Simulation summary

With r²SCAN, we obtain for Ni2PdZn8 [C2/m] (remark: metallic, and in good metals electrons carry most of the heat) a bulk/shear modulus ratio of 2.77, a speed of sound (longitudinal) of 4.73 km s⁻¹, a vt of 2.34 km s⁻¹, an average elastic wave velocity vm of 2.62 km s⁻¹, a Debye temperature θD of 332 K and a κL,min of 0.95 W/m-K.
Calculations on triclinic La4Zr3O12 [P-1] with r²SCAN yield a bulk/shear modulus ratio of 2.47, a speed of sound (longitudinal) of 6.17 km s⁻¹, a vt of 3.16 km s⁻¹, an average elastic wave velocity vm of 3.54 km s⁻¹, a Debye temperature θD of 430 K and a κL,min of 1.2 W/m-K.
Calculations on rhombohedral SrZr3N4 [R-3m] with r²SCAN (remark: metallic, and in good metals electrons carry most of the heat) yield a bulk/shear modulus ratio of 1.46, a speed of sound (longitudinal) of 7.74 km s⁻¹, a vt of 4.64 km s⁻¹, an average elastic wave velocity vm of 5.13 km s⁻¹, a Debye temperature θD of 646 K and a κL,min of 1.7 W/m-K.
With r²SCAN, we obtain for tetragonal Ti2Bi [I4/mmm] (remark: metallic, and in good metals electrons carry most of the heat) a bulk/shear modulus ratio of 2.20, a speed of sound (longitudinal) of 3.92 km s⁻¹, a vt of 2.09 km s⁻¹, an average elastic wave velocity vm of 2.33 km s⁻¹, a Debye temperature θD of 249 K and a κL,min of 0.58 W/m-K.
With r²SCAN, we obtain for tetragonal Ti2Mn2RhIrGe2 [P-4m2] a bulk/shear modulus ratio of 1.96, a speed of sound (longitudinal) of 6.17 km s⁻¹, a vt of 3.40 km s⁻¹, an average elastic wave velocity vm of 3.79 km s⁻¹, a Debye temperature θD of 477 K and a κL,min of 1.3 W/m-K.
Calculations on rhombohedral La4Ti3O12 [R-3] with r²SCAN yield a bulk/shear modulus ratio of 2.11, a speed of sound (longitudinal) of 6.52 km s⁻¹, a vt of 3.51 km s⁻¹, an average elastic wave velocity vm of 3.92 km s⁻¹, a Debye temperature θD of 505 K and a κL,min of 1.4 W/m-K.
Calculations on monoclinic CuMn3(PO4)4 [Pm] with r²SCAN+U (remark: metallic, and in good metals electrons carry most of the heat) yield a bulk/shear modulus ratio of 1.20, a speed of sound (longitudinal) of 5.98 km s⁻¹, a vt of 3.76 km s⁻¹, an average elastic wave velocity vm of 4.14 km s⁻¹, a Debye temperature θD of 552 K and a κL,min of 1.5 W/m-K.
With r²SCAN, we obtain for rhombohedral Mg2ZnMoO6 [R3] a bulk/shear modulus ratio of 1.53, a speed of sound (longitudinal) of 5.90 km s⁻¹, a vt of 3.49 km s⁻¹, an average elastic wave velocity vm of 3.86 km s⁻¹, a Debye temperature θD of 519 K and a κL,min of 1.5 W/m-K.